DFT results

ordered Ta0.5Nb0.5Pt in C2/m, #12, +2.4% biaxial strain in the (001) plane by DFT (LDA) -> density of states within about 0.2 eV of the Fermi level 0.867 states/eV per atom
wolframite-type ScTaO4 in P2/c, -3% uniaxial strain along [010] by evGW@r2SCAN -> theoretical smallest direct gap 6.793 eV
ReIr5 in Cmmm, #65, +3% biaxial strain in the (001) plane, other dimensions held by WC -> density of states within about 0.2 eV of the Fermi level 0.840 states/eV per atom
NiPbO3 in R-3 by DFT-PBEsol -> highest zone-centre vibration of the computed cell 660.2 cm⁻¹